compound; symmetry; case; functional; remark; vertical emission energy for radiative electron capture at charge state -1 [eV]; vertical photoionization energy for electron emission from charge state -2 [eV]; vertical optical emission energy, defect to valence band, charge -2 before capture [eV]; Franck-Condon photoionization energy for hole release from charge -1 [eV]
wurtzite GaN; P63mc, no. 186; pair made of a Be substitutional on Ga and a Ca substitutional on Ga, total magnetic moment 1 μB for q = -1 and 0 μB for q = -2; HISS; "the pair isn't bound at some charges; such values missed their lab check"; 1.47; 3.02; 1.04; 2.58